Simulation summary

Within PET-MAD-S 1.6 (machine-learned potential), CaAl2C2 (P-3m1) is found to have a VRH shear modulus G of 106.3 GPa, a polycrystalline Young's modulus (Hill) of 248.3 GPa, a single-crystal elastic constant C11 of 289.8 GPa, a single-crystal elastic constant C12 of 55.65 GPa, a single-crystal elastic constant C13 of 51.46 GPa and a single-crystal elastic constant C33 of 230.5 GPa.

Pb3SnSeTe3 (No. 123) was studied in DFT (PBEsol), where its VRH shear modulus G equals 28.46 GPa, its polycrystalline Young's modulus (Hill) equals 70.95 GPa, its single-crystal elastic constant C11 equals 84.17 GPa, its single-crystal elastic constant C12 equals 52.02 GPa, its single-crystal elastic constant C13 equals 4.79 GPa and its single-crystal elastic constant C33 equals 128.0 GPa.

Within PET-MAD-S 1.6 (machine-learned potential), Al3P2N (No. 115) is found to have a VRH shear modulus G of 66.62 GPa, a polycrystalline Young's modulus (Hill) of 167.2 GPa, a single-crystal elastic constant C11 of 209.5 GPa, a single-crystal elastic constant C12 of 57.77 GPa, a single-crystal elastic constant C13 of 84.55 GPa and a single-crystal elastic constant C33 of 153.8 GPa.

SnSi5 (No. 10) was studied in PET-OMAD-S (machine-learned potential), where its VRH shear modulus G equals 41.21 GPa, its polycrystalline Young's modulus (Hill) equals 104.7 GPa, its VRH Poisson's ratio equals 0.270, its empirical-model Hv equals 6.222 GPa, its longitudinal wave velocity of the polycrystalline aggregate equals 6.336 km/s and its aggregate shear-wave velocity V_S equals 3.556 km/s.

Within PET-MAD-S 1.6 (machine-learned potential), ordered HgGeP1.5Sb0.5 (No. 5) is found to have a VRH shear modulus G of 30.12 GPa, a polycrystalline Young's modulus (Hill) of 78.03 GPa, a VRH Poisson's ratio of 0.295, a longitudinal wave velocity of the polycrystalline aggregate of 4.003 km/s, an aggregate shear-wave velocity V_S of 2.158 km/s and a Debye characteristic temperature from elastic data of 247.2 K.

ordered ErP0.25Sb0.75 (No. 65) was studied in PET-OMat-S (machine-learned potential), where its VRH shear modulus G equals 37.32 GPa, its polycrystalline Young's modulus (Hill) equals 94.12 GPa, its VRH Poisson's ratio equals 0.261, its longitudinal wave velocity of the polycrystalline aggregate equals 3.771 km/s, its aggregate shear-wave velocity V_S equals 2.145 km/s and its Debye characteristic temperature from elastic data equals 235.9 K.

Within MACE-MPA-0 (machine-learned potential), Ta2TiNi6Al3 (No. 71) is found to have a VRH shear modulus G of 48.42 GPa, a polycrystalline Young's modulus (Hill) of 133.2 GPa, an ω_max(Γ) of the simulation cell of 304.0 cm^-1, an energy of mixing ΔE_mix (reference states: TiNi2Al and TaNi2Al, both in space group Fm-3m) of 0.014 meV per atom, a VRH Poisson's ratio of 0.376 and a longitudinal wave velocity of the polycrystalline aggregate of 5.230 km/s.

Cs8AsPI2 (C2/m) was studied in DFT (LDA), where its VRH shear modulus G equals 3.44 GPa, its polycrystalline Young's modulus (Hill) equals 9.28 GPa, its ω_max(Γ) of the simulation cell equals 188.2 cm^-1, its VRH Poisson's ratio equals 0.349, its longitudinal wave velocity of the polycrystalline aggregate equals 1.974 km/s and its aggregate shear-wave velocity V_S equals 0.950 km/s.

Within PET-OMAD-S (machine-learned potential), MoRh6Si (No. 123) is found to have a VRH shear modulus G of 137.3 GPa, a polycrystalline Young's modulus (Hill) of 352.5 GPa, a single-crystal elastic constant C11 of 494.2 GPa, a single-crystal elastic constant C12 of 129.1 GPa, a single-crystal elastic constant C13 of 195.0 GPa and a single-crystal elastic constant C33 of 423.7 GPa.

Hg3CdSe2Te2 (Pmm2) was studied in Stillinger-Weber (force field), where its VRH shear modulus G equals 17.92 GPa, its polycrystalline Young's modulus (Hill) equals 47.66 GPa, its VRH Poisson's ratio equals 0.330, its longitudinal wave velocity of the polycrystalline aggregate equals 3.047 km/s, its aggregate shear-wave velocity V_S equals 1.536 km/s and its Debye characteristic temperature from elastic data equals 163.6 K.

Within DFT (PBEsol), ordered FeAl1.5Ga0.5 (No. 5) is found to have a VRH shear modulus G of 90.00 GPa, a polycrystalline Young's modulus (Hill) of 226.8 GPa, an ω_max(Γ) of the simulation cell of 484.9 cm^-1, an energy of mixing ΔE_mix (reference states: FeAl2 and FeGa2, both in space group Fddd) of -9.081 meV per atom, a VRH Poisson's ratio of 0.260 and a longitudinal wave velocity of the polycrystalline aggregate of 6.928 km/s.

Within DFT (PBEsol), Cs4AuI2Cl (No. 10) is found to have a VRH shear modulus G of 4.97 GPa, a polycrystalline Young's modulus (Hill) of 12.93 GPa, an ω_max(Γ) of the simulation cell of 95.10 cm^-1, a VRH Poisson's ratio of 0.300, a longitudinal wave velocity of the polycrystalline aggregate of 2.009 km/s and an aggregate shear-wave velocity V_S of 1.073 km/s.

Within MACE-MPA-0 (machine-learned potential), ordered Mg0.25Cd0.75Se0.75Te0.25 (No. 156) is found to have a VRH shear modulus G of 14.01 GPa, a polycrystalline Young's modulus (Hill) of 37.51 GPa, a single-crystal elastic constant C11 of 58.65 GPa, a single-crystal elastic constant C12 of 32.20 GPa, a single-crystal elastic constant C13 of 25.49 GPa and a single-crystal elastic constant C33 of 65.46 GPa.

Zr2Nb2CN3 (Cmmm) was studied in PET-OMat-S (machine-learned potential), where its VRH shear modulus G equals 139.1 GPa, its polycrystalline Young's modulus (Hill) equals 352.1 GPa, its VRH Poisson's ratio equals 0.266, its longitudinal wave velocity of the polycrystalline aggregate equals 7.657 km/s, its aggregate shear-wave velocity V_S equals 4.324 km/s and its Debye characteristic temperature from elastic data equals 629.2 K.

Within SevenNet-0 (machine-learned potential), Ga2CO (No. 122) is found to have a VRH shear modulus G of 42.26 GPa, a polycrystalline Young's modulus (Hill) of 114.7 GPa, a single-crystal elastic constant C11 of 159.6 GPa, a single-crystal elastic constant C12 of 127.3 GPa, a single-crystal elastic constant C13 of 113.4 GPa and a single-crystal elastic constant C33 of 178.2 GPa.

Within PET-OMAD-S (machine-learned potential), PdCu2Ag (No. 123) is found to have a VRH shear modulus G of 48.60 GPa, a polycrystalline Young's modulus (Hill) of 131.6 GPa, a single-crystal elastic constant C11 of 203.1 GPa, a single-crystal elastic constant C12 of 115.5 GPa, a single-crystal elastic constant C13 of 137.3 GPa and a single-crystal elastic constant C33 of 162.1 GPa.